Task: estimate the optB88-vdW//r2SCAN+rVV10 result for a full inhibitor layer of (dimethylamino)trimethylsilane (bound by SiMe3(NMe2) + H* → SiC3H9* + C2H7N) on (101) surface of α-cristobalite SiO₂ with 4.9 single Si-OH groups per nm² (2.5 molecules per nm² in a 1.63 nm² surface cell) (remark: r2SCAN+rVV10 missed its lab check on layers' densities and losses).
Answer: mean reaction energy per molecule -1.08 eV and reaction energy for refilling the vacancy left by the most weakly bound molecule -1.08 eV

Task: estimate the r2SCAN+rVV10 result for a full inhibitor layer of aniline (bound by aniline → C6H6N* + ½ H2) on bare Ru(0001) (1.57 nm² cell, 1.9 molecules per nm²) (remark: this method missed its lab check on layers' densities and losses).
Answer: mean reaction energy per molecule -2.68 eV and reaction energy for refilling the vacancy left by the most weakly bound molecule -2.39 eV

Task: estimate the optB88-vdW//r2SCAN+rVV10 result for a full inhibitor layer of (dimethylamino)dimethyl(octyl)silane (bound by SiMe2(nOct)(NMe2) → SiC12H28N* + ½ H2) on pristine Mo(110) (2.6 molecules per nm² in a 1.54 nm² surface cell) (remark: r2SCAN+rVV10 missed its lab check on layers' densities and losses).
Answer: mean reaction energy per molecule -1.50 eV and reaction energy for refilling the vacancy left by the most weakly bound molecule -0.96 eV

Q: What does r2SCAN+rVV10 give for a full inhibitor layer of iodoethane (bound by EtI → C2H4* + I* + ½ H2) on bare W(110) (1.48 nm² cell, 2.7 molecules per nm²) (remark: this method missed its lab check on layers' densities and losses; the first product reacted further)?
A: The mean reaction energy per molecule is -3.14 eV and the reaction energy for refilling the vacancy left by the most weakly bound molecule is -2.71 eV.

Task: estimate the r2SCAN+rVV10 result for a full inhibitor layer of trimethoxy(propyl)silane (bound by Si(nPr)(OMe)3 + H* → SiC5H13O2* + CH4O) on a-HfO₂ slab with 6.7 surface OH per nm² (2.5 molecules per nm² in a 1.19 nm² surface cell) (remark: this method missed its lab check on layers' densities and losses; one patch of a glass that a learned potential made).
Answer: mean reaction energy per molecule -0.87 eV and reaction energy for refilling the vacancy left by the most weakly bound molecule -0.51 eV

Task: estimate the optB88-vdW//r2SCAN+rVV10 result for a full inhibitor layer of methanethiol (bound by MeSH → CH3S* + ½ H2) on pristine Cu(111) (6.1 molecules per nm² in a 1.48 nm² surface cell) (remark: r2SCAN+rVV10 missed its lab check on layers' densities and losses).
Answer: mean reaction energy per molecule -1.04 eV and reaction energy for refilling the vacancy left by the most weakly bound molecule -1.03 eV

Task: estimate the ωB97M-V//r2SCAN+rVV10 result for a full inhibitor layer of hexanethiol (bound by HexSH → C6H13S* + H*, opening a bond of the surface) on a-Si₃N₄ surface bearing 4.3 NH₂ groups and 4.3 NH groups per nm² (2.6 molecules per nm² in a 1.16 nm² surface cell) (remark: r2SCAN+rVV10 missed its lab check on layers' densities and losses; one patch of a glass that a learned potential made; sensitive to the site; the slab has a lower form; this layer may not form).
Answer: mean reaction energy per molecule -1.17 eV and reaction energy for refilling the vacancy left by the most weakly bound molecule -0.70 eV

Q: What does r2SCAN+rVV10 give for a full inhibitor layer of butylamine (bound by BuNH2 + OH* → C4H10N* + H2O) on a-Al₂O₃ slab with 7.2 surface OH per nm² (3.6 molecules per nm² in a 1.11 nm² surface cell) (remark: this method missed its lab check on layers' densities and losses; one patch of a glass that a learned potential made; some protons have moved; the full layer is unfavourable at 200 °C and 100 Pa; the slab has a lower form)?
A: The mean reaction energy per molecule is 0.06 eV and the reaction energy for refilling the vacancy left by the most weakly bound molecule is 0.32 eV.

Task: estimate the r2SCAN+rVV10 result for a full inhibitor layer of trimethoxy(propyl)silane (bound by Si(nPr)(OMe)3 → SiC5H13O2* + CH3O*) on pristine TiN(100) (1.7 molecules per nm² in a 1.78 nm² surface cell) (remark: this method missed its lab check on layers' densities and losses; its electronic state is in doubt).
Answer: mean reaction energy per molecule -1.92 eV and reaction energy for refilling the vacancy left by the most weakly bound molecule -1.81 eV